Simulation summary

CrLi₂Cl₄ (space group C2/m) by r2SCAN+U → E_AFM − EFM at the same geometry -7.7 meV per magnetic atom, change in E_AFM − EFM per 1% volume expansion 0.45 meV per magnetic atom, FM/AFM ratio of local magnetic moment magnitudes 1.00, relative volume difference between parallel and antiparallel spin alignments (parallel minus antiparallel) 0.22 %
molybdenum(IV) fluoride (space group Cmmm) by r2SCAN+U → E_AFM − EFM at the same geometry -28.9 meV per magnetic atom, change in E_AFM − EFM per 1% volume expansion 0.90 meV per magnetic atom, relative volume difference between parallel and antiparallel spin alignments (parallel minus antiparallel) 0.20 %, FM/AFM ratio of local magnetic moment magnitudes 1.00, proportion of the energy gain from antiparallel spin ordering removed by expanding the cell volume by 1% 3.1 %, stabilisation energy of antiparallel over parallel spin order on the same fixed structure 29 meV per magnetic atom
Be₄MnSc (space group P6₃mc) by DFT-r2SCAN → E_AFM − EFM at the same geometry -79.7 meV per magnetic atom, change in E_AFM − EFM per 1% volume expansion -7.27 meV per magnetic atom, FM/AFM ratio of local magnetic moment magnitudes 0.99, relative volume difference between parallel and antiparallel spin alignments (parallel minus antiparallel) -1.68 %
NiWF6 (space group R-3) by r2SCAN+U → E_AFM − EFM at the same geometry -38.5 meV per magnetic atom, change in E_AFM − EFM per 1% volume expansion 1.13 meV per magnetic atom, relative volume difference between parallel and antiparallel spin alignments (parallel minus antiparallel) 1.13 %, FM/AFM ratio of local magnetic moment magnitudes 1.02, proportion of the energy gain from antiparallel spin ordering removed by expanding the cell volume by 1% 2.9 %, stabilisation energy of antiparallel over parallel spin order on the same fixed structure 39 meV per magnetic atom
manganese monoxide (space group F4̄3m) by r2SCAN+U → E_AFM − EFM at the same geometry -196.9 meV per magnetic atom, change in E_AFM − EFM per 1% volume expansion 9.25 meV per magnetic atom, FM/AFM ratio of local magnetic moment magnitudes 1.02
ScMnCo2 (space group Fm-3m) by DFT-PBE → E_AFM − EFM at the same geometry 85.9 meV per magnetic atom, change in E_AFM − EFM per 1% volume expansion -1.37 meV per magnetic atom, relative volume difference between parallel and antiparallel spin alignments (parallel minus antiparallel) -0.85 %, FM/AFM ratio of local magnetic moment magnitudes 1.08
CrAcO₃ (space group Pm3̄m) by r2SCAN+U → E_AFM − EFM at the same geometry -114.6 meV per magnetic atom, change in E_AFM − EFM per 1% volume expansion 4.23 meV per magnetic atom, FM/AFM ratio of local magnetic moment magnitudes 1.01, relative volume difference between parallel and antiparallel spin alignments (parallel minus antiparallel) 0.56 %, proportion of the energy gain from antiparallel spin ordering removed by expanding the cell volume by 1% 3.7 %, stabilisation energy of antiparallel over parallel spin order on the same fixed structure 115 meV per magnetic atom
VMgO₃ (space group Cmcm) by r2SCAN+U → E_AFM − EFM at the same geometry -0.4 meV per magnetic atom, change in E_AFM − EFM per 1% volume expansion 0.03 meV per magnetic atom, FM/AFM ratio of local magnetic moment magnitudes 1.00, relative volume difference between parallel and antiparallel spin alignments (parallel minus antiparallel) 0.01 %
O3-lithium chromite by r2SCAN+U → E_AFM − EFM at the same geometry -58.6 meV per magnetic atom, change in E_AFM − EFM per 1% volume expansion 3.68 meV per magnetic atom, relative volume difference between parallel and antiparallel spin alignments (parallel minus antiparallel) 1.20 %, FM/AFM ratio of local magnetic moment magnitudes 1.02, proportion of the energy gain from antiparallel spin ordering removed by expanding the cell volume by 1% 6.3 %, stabilisation energy of antiparallel over parallel spin order on the same fixed structure 59 meV per magnetic atom
AgNiF5 (space group C2/c) by r2SCAN+U → E_AFM − EFM at the same geometry -9.6 meV per magnetic atom, change in E_AFM − EFM per 1% volume expansion -0.25 meV per magnetic atom, FM/AFM ratio of local magnetic moment magnitudes 1.02, relative volume difference between parallel and antiparallel spin alignments (parallel minus antiparallel) -0.10 %, magnitude of the change in the energy difference between parallel and antiparallel spin configurations on 1% volume expansion 0.25 meV per magnetic atom, magnitude of the volume change needed to make the two magnetic orders degenerate 37.4 %
TlCoCl3 (space group P63/mmc) by r2SCAN+U → E_AFM − EFM at the same geometry -10.1 meV per magnetic atom, change in E_AFM − EFM per 1% volume expansion 0.78 meV per magnetic atom, FM/AFM ratio of local magnetic moment magnitudes 1.00, relative volume difference between parallel and antiparallel spin alignments (parallel minus antiparallel) 0.41 %
Fe₄MnLiK₄O₁₀ (space group I4̄2d) by r2SCAN+U → E_AFM − EFM at the same geometry -243.6 meV per magnetic atom, change in E_AFM − EFM per 1% volume expansion 2.19 meV per magnetic atom, relative volume difference between parallel and antiparallel spin alignments (parallel minus antiparallel) 1.04 %, FM/AFM ratio of local magnetic moment magnitudes 1.03